First-principles data

When monoclinic AuHgNi10 (#12) ([010], [100] shear strain component = +4.5%) is calculated with HSE12s (remark: doubtful: the cells may be in different spin or electronic states, so their differences needn't come from the stated change), the net magnetic moment μ is 0.7 μB/atom.